Task: estimate the DFT-LDA result for monoclinic PtSe6SnV [No. 8] (spin polarisation off) (remark: doubtful: it includes the strain energy of another functional's geometry).
Answer: energy relative to the ferromagnetic start 46.46 meV per V atom

Q: What does DFT (r2SCAN) give for Nb2VPt [P42/mmc] (spins alternating (001) planes) (remark: doubtful: it includes the strain energy of another functional's geometry)?
A: The energy relative to the ferromagnetic start is -93.05 meV per V atom.

Q: What does r2SCAN+D3(BJ) give for trigonal S2Se4V2W [No. 156] (spin polarisation off) (remark: doubtful: it includes the strain energy of another functional's geometry)?
A: The energy relative to the ferromagnetic start is 170.6 meV per V atom.

Task: estimate the vdW-DF result for stibivanite-2M (O5Sb2V) (spin polarisation off).
Answer: energy relative to the ferromagnetic start 289.9 meV per V atom

Q: What does DFT-LDA give for monoclinic S4Se2Sn2V [No. 8] (spin polarisation off) (remark: doubtful: it includes the strain energy of another functional's geometry)?
A: The energy relative to the ferromagnetic start is -23.26 meV per V atom.

Q: What does LAK give for V2SnO6 [P-31m] (spins alternating (11-20) planes) (remark: doubtful: it includes the strain energy of another functional's geometry)?
A: The energy relative to the ferromagnetic start is 188.6 meV per V atom.

Task: estimate the TM result for monoclinic O3PbV [No. 11] (ferromagnetic (010) sheets with alternating magnetization) (remark: doubtful: it includes the strain energy of another functional's geometry).
Answer: energy relative to the ferromagnetic start 15.67 meV per V atom

Task: estimate the DFT-LDA result for monoclinic H2O3V [No. 15] (spin polarisation off) (remark: doubtful: it includes the strain energy of another functional's geometry).
Answer: energy relative to the ferromagnetic start -104.8 meV per V atom

Q: What does vdW-DF-C09 give for trigonal vanadium(IV) selenide [No. 164] (spin polarisation off) (remark: doubtful: it includes the strain energy of another functional's geometry)?
A: The energy relative to the ferromagnetic start is 6.59 meV per V atom.

Task: estimate the DFT-LDA result for W3VS7Te [P3m1] (no spin) (remark: doubtful: it includes the strain energy of another functional's geometry).
Answer: energy relative to the ferromagnetic start 25.55 meV per V atom

Q: What does r2SCAN+rVV10 give for trigonal Pt2SSe5V [No. 156] (spin polarisation off) (remark: doubtful: it includes the strain energy of another functional's geometry)?
A: The energy relative to the ferromagnetic start is 413.3 meV per V atom.

Q: What does DFT (r2SCAN) give for monoclinic Bi5O12V2 [No. 12] (spin polarisation off)?
A: The energy relative to the ferromagnetic start is 123.8 meV per V atom.